crystal, case, theory, remark, result
the reaction CHCHC* → CCHC* + H* on Rh(111) precovered with 4.0 CH3C per nm², 1.01 nm² cell, harmonic transition-state theory on optB88-vdW//rev-vdW-DF2, the same calculation in rev-vdW-DF2 missed its lab check on clean surfaces' barriers, "lg(k_fwd/s⁻¹) at 200 °C 6.3; lg(k_fwd/s⁻¹) at 300 °C 7.5; lg(k_fwd/s⁻¹) at 400 °C 8.3; lg(k_rev/s⁻¹) at 300 °C, site-normalised, unit coverages 7.8"
the reaction RuO2* → RuO* + O* on Ru(0001) precovered with 15.7 Si per nm², 1.02 nm² cell, harmonic transition-state theory on optB88-vdW//rev-vdW-DF2, the same calculation in rev-vdW-DF2 missed its lab check on clean surfaces' barriers; the layer is metastable; no saddle was found on the path, "lg(k_fwd/s⁻¹) at 200 °C 12.5; lg(k_fwd/s⁻¹) at 300 °C 12.7; lg(k_fwd/s⁻¹) at 400 °C 12.9; lg(k_rev/s⁻¹) at 300 °C, site-normalised, unit coverages 9.2; log10 of the reaction probability per gas-surface collision at 300 °C 0.0"
the reaction Mo(CH2CHCH2)Cp(CO)2* + O* → Mo(CH2CHCH2)(CO)2* + cyclo[CH(O)CHCHCHCH]* on Mo(321), -, harmonic transition-state theory on optB88-vdW//rev-vdW-DF2, "the same calculation in rev-vdW-DF2 missed its lab check on barriers; the barrier may be far too high, as the path may not begin at the reactant's lowest pose; only an estimate, as no saddle converged", "log10 of the forward rate constant in s⁻¹ at 200 °C, per site at unit coverages -28.5; log10 of the forward rate constant in s⁻¹ at 300 °C, per site at unit coverages -21.0; log10 of the forward rate constant in s⁻¹ at 400 °C, per site at unit coverages -15.8; lg(k_rev/s⁻¹) at 300 °C, site-normalised, unit coverages -17.5"
CH2CCH* → CH2CC* + H* on Ir(211), -, harmonic transition-state theory on RPBE//rev-vdW-DF2, -, "lg(k_fwd/s⁻¹) at 200 °C 10.0; lg(k_fwd/s⁻¹) at 300 °C 10.6; lg(k_fwd/s⁻¹) at 400 °C 11.0; lg(k_rev/s⁻¹) at 300 °C, site-normalised, unit coverages 5.3"
CH3N(C)CHCN(CH)CH3* → CH3N(C)CHCN(C)CH3* + H* on Co(0001), -, harmonic transition-state theory on optB88-vdW//rev-vdW-DF2, the same calculation in rev-vdW-DF2 missed its lab check on barriers, "lg(k_fwd/s⁻¹) at 200 °C 11.2; lg(k_fwd/s⁻¹) at 300 °C 11.6; lg(k_fwd/s⁻¹) at 400 °C 11.9; lg(k_rev/s⁻¹) at 300 °C, site-normalised, unit coverages 8.2"
"cleavage of chlorine from surface-bound AlH3Cl, with AlH3 and Cl both staying adsorbed, on Al3Ti(110) terminated by aluminum", -, harmonic transition-state theory on r2SCAN+rVV10//rev-vdW-DF2, the same calculation in rev-vdW-DF2 missed its lab check on barriers, "lg(k_fwd/s⁻¹) at 200 °C 8.2; lg(k_fwd/s⁻¹) at 300 °C 9.0; lg(k_fwd/s⁻¹) at 400 °C 9.6; lg(k_rev/s⁻¹) at 300 °C, site-normalised, unit coverages 10.7"
dissociation step cyclo[CH(SiH)CHCHCHCH]_ads → Cp_ads + SiH_ads on a tetragonal MoSi2(112) slab terminated by Si, -, harmonic transition-state theory on r2SCAN+rVV10//rev-vdW-DF2, the same calculation in rev-vdW-DF2 missed its lab check on barriers; the surface itself rearranges; the saddle has no imaginary mode on a rigid slab, "lg(k_fwd/s⁻¹) at 200 °C 7.9; lg(k_fwd/s⁻¹) at 300 °C 9.2; lg(k_fwd/s⁻¹) at 400 °C 10.2; lg(k_rev/s⁻¹) at 300 °C, site-normalised, unit coverages 9.4"
SiH2Cl* → SiH2* + Cl* on Cu(111), -, harmonic transition-state theory on RPBE//rev-vdW-DF2, -, "lg(k_fwd/s⁻¹) at 200 °C 7.2; lg(k_fwd/s⁻¹) at 300 °C 8.1; lg(k_fwd/s⁻¹) at 400 °C 8.7; lg(k_rev/s⁻¹) at 300 °C, site-normalised, unit coverages 10.3"
SiH3I* ⟶ SiH3* + I* at the Si-terminated (011) facet of IrSi (lattice constants b < a < c), -, harmonic transition-state theory on r2SCAN+rVV10//rev-vdW-DF2, the same calculation in rev-vdW-DF2 missed its lab check on barriers; the saddle has no imaginary mode on a rigid slab; it probably has a faster way to split; the saddle is mainly another motion than the bond's breaking, "lg(k_fwd/s⁻¹) at 200 °C 11.9; lg(k_fwd/s⁻¹) at 300 °C 12.0; lg(k_fwd/s⁻¹) at 400 °C 12.0; lg(k_rev/s⁻¹) at 300 °C, site-normalised, unit coverages -3.7; log10 of the reaction probability per gas-surface collision at 300 °C 0.0"
reaction Ir(acac)3* + H* → Ir(acac)2* + Hacac* on Al/Ir-terminated IrAl(110), "Hacac: acetylacetone (enol), acac: acetylacetonate", harmonic transition-state theory on rev-vdW-DF2, "this method missed its lab check on barriers; the path may rise further; only an estimate, as no saddle converged", "log10 of the forward rate constant in s⁻¹ at 200 °C, per site at unit coverages 0.5; log10 of the forward rate constant in s⁻¹ at 300 °C, per site at unit coverages 2.5; log10 of the forward rate constant in s⁻¹ at 400 °C, per site at unit coverages 3.9; lg(k_rev/s⁻¹) at 300 °C, site-normalised, unit coverages -10.8"
transfer of one hydrogen atom from adsorbed Mo(NH3)Br4 to the Mo/N-terminated β-Mo2N(001) surface to leave adsorbed Mo(NH2)Br4, -, harmonic transition-state theory on RPBE//rev-vdW-DF2, -, "lg(k_fwd/s⁻¹) at 200 °C 0.5; lg(k_fwd/s⁻¹) at 300 °C 2.5; lg(k_fwd/s⁻¹) at 400 °C 4.0; lg(k_rev/s⁻¹) at 300 °C, site-normalised, unit coverages 0.3"
conversion of adsorbed CH3OH and adsorbed chlorine into adsorbed CH3O and adsorbed HCl on W(110), -, harmonic transition-state theory on r2SCAN+rVV10//rev-vdW-DF2, the same calculation in rev-vdW-DF2 missed its lab check on barriers, "log10 of the forward rate constant in s⁻¹ at 200 °C, per site at unit coverages -1.2; log10 of the forward rate constant in s⁻¹ at 300 °C, per site at unit coverages 1.5; log10 of the forward rate constant in s⁻¹ at 400 °C, per site at unit coverages 3.5; lg(k_rev/s⁻¹) at 300 °C, site-normalised, unit coverages 8.4"
surface step NH* + O* → OH* + N* over Si-terminated WSi2(112) (tetragonal phase), -, harmonic transition-state theory on optB88-vdW//rev-vdW-DF2, the same calculation in rev-vdW-DF2 missed its lab check on barriers; the surface itself rearranges, "log10 of the forward rate constant in s⁻¹ at 200 °C, per site at unit coverages 6.5; log10 of the forward rate constant in s⁻¹ at 300 °C, per site at unit coverages 7.7; log10 of the forward rate constant in s⁻¹ at 400 °C, per site at unit coverages 8.5"
"loss of one N atom from adsorbed NCHCHN to the Al/Ni-terminated NiAl(110) surface, leaving CHCHN* and N*", -, harmonic transition-state theory on rev-vdW-DF2, this method missed its lab check on barriers, "lg(k_fwd/s⁻¹) at 200 °C -5.6; lg(k_fwd/s⁻¹) at 300 °C -2.4; lg(k_fwd/s⁻¹) at 400 °C -0.1; lg(k_rev/s⁻¹) at 300 °C, site-normalised, unit coverages 1.5"
"loss of one I atom from adsorbed AlFI2 to the Al/Rh-terminated RhAl(110) surface, leaving AlFI* and I*", -, harmonic transition-state theory on r2SCAN+rVV10//rev-vdW-DF2, the same calculation in rev-vdW-DF2 missed its lab check on barriers; a bond is so stretched that an adsorbate may be little more than its pieces, lg(k_fwd/s⁻¹) at 200 °C 10.0; lg(k_fwd/s⁻¹) at 300 °C 10.5; lg(k_fwd/s⁻¹) at 400 °C 10.8
reaction NbF5* + H* → NbF4* + HF* on Si-terminated NbSi2(10-12), -, harmonic transition-state theory on RPBE//rev-vdW-DF2, "the saddle is only one stage's, and another may be higher; the barrier may be too low, as DFT didn't follow the whole path; DFT didn't follow the whole path", "log10 of the forward rate constant in s⁻¹ at 200 °C, per site at unit coverages -3.2; log10 of the forward rate constant in s⁻¹ at 300 °C, per site at unit coverages -0.2; log10 of the forward rate constant in s⁻¹ at 400 °C, per site at unit coverages 2.0; lg(k_rev/s⁻¹) at 300 °C, site-normalised, unit coverages -1.6"
elementary step SiH2CH3* + * → CH3* + SiH2* on Si-terminated Mo5Si3(110), -, harmonic transition-state theory on RPBE//rev-vdW-DF2, -, "lg(k_fwd/s⁻¹) at 200 °C -7.9; lg(k_fwd/s⁻¹) at 300 °C -4.4; lg(k_fwd/s⁻¹) at 400 °C -1.9; lg(k_rev/s⁻¹) at 300 °C, site-normalised, unit coverages 1.2"
the reaction NH* → H* + N* on N-terminated ε-TaN(10-11), -, harmonic transition-state theory on RPBE//rev-vdW-DF2, -, "lg(k_fwd/s⁻¹) at 200 °C -2.9; lg(k_fwd/s⁻¹) at 300 °C -0.2; lg(k_fwd/s⁻¹) at 400 °C 1.8; lg(k_rev/s⁻¹) at 300 °C, site-normalised, unit coverages -1.0"
TaF* dissociation to Ta* and F* on the Si-terminated TaSi2(10-12) surface, -, harmonic transition-state theory on r2SCAN+rVV10//rev-vdW-DF2, the same calculation in rev-vdW-DF2 missed its lab check on barriers, "lg(k_fwd/s⁻¹) at 200 °C -2.6; lg(k_fwd/s⁻¹) at 300 °C 0.1; lg(k_fwd/s⁻¹) at 400 °C 2.1; lg(k_rev/s⁻¹) at 300 °C, site-normalised, unit coverages 13.1"
reaction Ti(cyclo[CCHCHCHCH])* → Ti* + cyclo[CCHCHCHCH]* on Si-terminated C54-TiSi2(111) precovered with 2.2 Ti(Cp) per nm², A = 1.82 nm², harmonic transition-state theory on rev-vdW-DF2, "this method missed its lab check on clean surfaces' barriers; only an estimate, as no saddle converged", lg(k_fwd/s⁻¹) at 200 °C -7.9; lg(k_fwd/s⁻¹) at 300 °C -4.1; lg(k_fwd/s⁻¹) at 400 °C -1.5
the reaction CH3NCH2* → CH3NCH* + H* on Si-terminated CoSi2(111), -, harmonic transition-state theory on r2SCAN+rVV10//rev-vdW-DF2, the same calculation in rev-vdW-DF2 missed its lab check on barriers, "lg(k_fwd/s⁻¹) at 200 °C 7.2; lg(k_fwd/s⁻¹) at 300 °C 8.5; lg(k_fwd/s⁻¹) at 400 °C 9.3; lg(k_rev/s⁻¹) at 300 °C, site-normalised, unit coverages 5.0; log10 of the reaction probability per gas-surface collision at 300 °C 0.0"
cyclo[CH2CH2CH2CHCH]* → cyclo[CH2CH2CHCHCH]* + H* on Ni-terminated δ-Ni2Si(100) (axes b < a < c), -, harmonic transition-state theory on rev-vdW-DF2, this method missed its lab check on barriers, "lg(k_fwd/s⁻¹) at 200 °C 5.2; lg(k_fwd/s⁻¹) at 300 °C 6.6; lg(k_fwd/s⁻¹) at 400 °C 7.6; lg(k_rev/s⁻¹) at 300 °C, site-normalised, unit coverages 8.7; log10 of the reaction probability per gas-surface collision at 300 °C 0.0"
dissociation step *Al(CH3)2ClI → *Al(CH3)ClI + *CH3 on the Al-terminated (001) facet of theta-phase CuAl2, -, harmonic transition-state theory on rev-vdW-DF2, this method missed its lab check on barriers, "lg(k_fwd/s⁻¹) at 200 °C 9.7; lg(k_fwd/s⁻¹) at 300 °C 10.0; lg(k_fwd/s⁻¹) at 400 °C 10.3; lg(k_rev/s⁻¹) at 300 °C, site-normalised, unit coverages 7.4"
"cleavage of iodine from surface-bound Al(C2H5)I, with Al(C2H5) and I both staying adsorbed, on Al3Ta(110) terminated by aluminum", -, harmonic transition-state theory on r2SCAN+rVV10//rev-vdW-DF2, the same calculation in rev-vdW-DF2 missed its lab check on barriers; the saddle has no imaginary mode on a rigid slab, "lg(k_fwd/s⁻¹) at 200 °C 9.2; lg(k_fwd/s⁻¹) at 300 °C 9.8; lg(k_fwd/s⁻¹) at 400 °C 10.2; lg(k_rev/s⁻¹) at 300 °C, site-normalised, unit coverages 12.8"
AlHBr* -> AlH* + Br* on γ-TiAl(110) with Al termination, -, harmonic transition-state theory on RPBE//rev-vdW-DF2, -, "lg(k_fwd/s⁻¹) at 200 °C 10.0; lg(k_fwd/s⁻¹) at 300 °C 10.5; lg(k_fwd/s⁻¹) at 400 °C 10.9; lg(k_rev/s⁻¹) at 300 °C, site-normalised, unit coverages 11.7"
reaction (MeCp)* → cyclo[C(CH2)CHCHCHCH]* + H* on Al/Sc-terminated Al3Sc(111), -, harmonic transition-state theory on optB88-vdW//rev-vdW-DF2, the same calculation in rev-vdW-DF2 missed its lab check on barriers, "lg(k_fwd/s⁻¹) at 200 °C 0.2; lg(k_fwd/s⁻¹) at 300 °C 2.4; lg(k_fwd/s⁻¹) at 400 °C 3.9; lg(k_rev/s⁻¹) at 300 °C, site-normalised, unit coverages 2.6"
dissociation of adsorbed C2 into 2 C adatoms on Si-terminated Mo3Si(110), -, harmonic transition-state theory on rev-vdW-DF2, this method missed its lab check on barriers, "lg(k_fwd/s⁻¹) at 200 °C -4.6; lg(k_fwd/s⁻¹) at 300 °C -1.5; lg(k_fwd/s⁻¹) at 400 °C 0.6; lg(k_rev/s⁻¹) at 300 °C, site-normalised, unit coverages 10.4"
the reaction CH2NC* → CH2* + CN* on Ni/Si-terminated NiSi(010) (axes b < a < c), -, harmonic transition-state theory on r2SCAN+rVV10//rev-vdW-DF2, the same calculation in rev-vdW-DF2 missed its lab check on barriers, "lg(k_fwd/s⁻¹) at 200 °C 2.5; lg(k_fwd/s⁻¹) at 300 °C 4.5; lg(k_fwd/s⁻¹) at 400 °C 5.9; lg(k_rev/s⁻¹) at 300 °C, site-normalised, unit coverages -1.8"
reaction cyclo[CH(SiCl)CHCHCHCH]* → cyclo[CH(Si)CHCHCHCH]* + Cl* on Si-terminated TiSi(210) (axes b < c < a), -, harmonic transition-state theory on r2SCAN+rVV10//rev-vdW-DF2, the same calculation in rev-vdW-DF2 missed its lab check on barriers, "lg(k_fwd/s⁻¹) at 200 °C 9.7; lg(k_fwd/s⁻¹) at 300 °C 10.3; lg(k_fwd/s⁻¹) at 400 °C 10.7; lg(k_rev/s⁻¹) at 300 °C, site-normalised, unit coverages 11.7"
the reaction Ti(NH2)(Cp)* + H* → Ti(NH2)* + CpH* on N/Ti-terminated TiN(100), -, harmonic transition-state theory on rev-vdW-DF2, "this method missed its lab check on barriers; a lower minimum lies just before the saddle; only an estimate, as no saddle converged", "log10 of the forward rate constant in s⁻¹ at 200 °C, per site at unit coverages -12.4; log10 of the forward rate constant in s⁻¹ at 300 °C, per site at unit coverages -7.9; log10 of the forward rate constant in s⁻¹ at 400 °C, per site at unit coverages -4.8"
CH3N(CH2)CH2* → CH3N(CH)CH2* + H* on Ni(111), -, harmonic transition-state theory on r2SCAN+rVV10//rev-vdW-DF2, the same calculation in rev-vdW-DF2 missed its lab check on barriers, "lg(k_fwd/s⁻¹) at 200 °C 8.4; lg(k_fwd/s⁻¹) at 300 °C 9.3; lg(k_fwd/s⁻¹) at 400 °C 9.9; lg(k_rev/s⁻¹) at 300 °C, site-normalised, unit coverages 7.5"